Computed values

Task: estimate the harmonic transition-state theory on RPBE//rev-vdW-DF2 result for the elementary step RuO3(OH)* + H* → RuO3* + H2O* on Ru(0001) (remark: a lower path, on which other bonds change too, may exist).
Answer: log10 of the forward rate constant in site⁻¹ s⁻¹ at 200 °C and unit coverages 1.8, log10 of the forward rate constant in site⁻¹ s⁻¹ at 300 °C and unit coverages 4.1, log10 of the forward rate constant in site⁻¹ s⁻¹ at 400 °C and unit coverages 5.7 and log10 kb (s⁻¹ per site, unit coverages) at 300 °C -0.5

Task: estimate the harmonic transition-state theory on r²SCAN+rVV10//rev-vdW-DF2 result for NHNH_ad → 2 NH_ad on Rh(211) (remark: the same calculation in rev-vdW-DF2 missed its lab check on barriers; the slab's lower magnetic state isn't used).
Answer: log10 of the forward rate constant in s⁻¹ at 200 °C 5.3, log10 of the forward rate constant in s⁻¹ at 300 °C 6.8, log10 of the forward rate constant in s⁻¹ at 400 °C 7.8, log10 kb (s⁻¹ per site, unit coverages) at 300 °C -3.5 and log₁₀ of the surface reaction probability per collision from the gas phase at 300 °C 0.0

Task: estimate the harmonic transition-state theory on r²SCAN+rVV10//rev-vdW-DF2 result for c-[CCCHCHCHCH]* + O* → c-[CCCCHCHCH]* + OH* on Mo(321) (remark: the same calculation in rev-vdW-DF2 missed its lab check on barriers; the barrier may be too low, as DFT didn't follow the whole path).
Answer: log10 of the forward rate constant in site⁻¹ s⁻¹ at 200 °C and unit coverages -3.8, log10 of the forward rate constant in site⁻¹ s⁻¹ at 300 °C and unit coverages -1.0, log10 of the forward rate constant in site⁻¹ s⁻¹ at 400 °C and unit coverages 1.0 and log10 kb (s⁻¹ per site, unit coverages) at 300 °C 4.5

Task: estimate the harmonic transition-state theory on r²SCAN+rVV10//rev-vdW-DF2 result for the elementary step CH3CHC(O)CCHCHC* + O* → CH3CC(O)CCHCHC* + OH* on Ir(111) (remark: the same calculation in rev-vdW-DF2 missed its lab check on barriers).
Answer: log10 of the forward rate constant in site⁻¹ s⁻¹ at 200 °C and unit coverages -0.4, log10 of the forward rate constant in site⁻¹ s⁻¹ at 300 °C and unit coverages 2.0, log10 of the forward rate constant in site⁻¹ s⁻¹ at 400 °C and unit coverages 3.7 and log10 kb (s⁻¹ per site, unit coverages) at 300 °C 2.9

Task: estimate the harmonic transition-state theory on rev-vdW-DF2 result for the elementary step H2O* + I* → HI* + OH* on Cu(111) (remark: this method missed its lab check on barriers).
Answer: log10 of the forward rate constant in site⁻¹ s⁻¹ at 200 °C and unit coverages -4.1, log10 of the forward rate constant in site⁻¹ s⁻¹ at 300 °C and unit coverages -1.2, log10 of the forward rate constant in site⁻¹ s⁻¹ at 400 °C and unit coverages 0.8 and log10 kb (s⁻¹ per site, unit coverages) at 300 °C 12.2

Task: estimate the harmonic transition-state theory on r²SCAN+rVV10//rev-vdW-DF2 result for the reaction cyclo[CH(SiCl2)CHCHCHCH]* → (Cp)* + SiCl2* on Ni/Si-terminated NiSi(010) (axes b < a < c) (remark: the same calculation in rev-vdW-DF2 missed its lab check on barriers).
Answer: log10 of the forward rate constant in s⁻¹ at 200 °C 2.4, log10 of the forward rate constant in s⁻¹ at 300 °C 4.2, log10 of the forward rate constant in s⁻¹ at 400 °C 5.5 and log10 kb (s⁻¹ per site, unit coverages) at 300 °C 1.2